| formula | case | method | result |
|---|---|---|---|
| gaseous LuBr | name: lutetium monobromide | ωB97X-D3(BJ) | Lu-Br distance 2.515 Å |
| gaseous LuBr3 | - | PBE0-D3(BJ) | Lu-Br distance (centre to ligand) 2.537 Å; intrinsic atomic orbital charge on the central Lu 1.11 e; Bader charge on the central Lu 2.05 e |
| gaseous LuBr2 | name: lutetium dibromide | ωB97X-D3(BJ) | Lu-Br distance (center to ligand) 2.528 Å; Br-Lu-Br angle 134 degrees |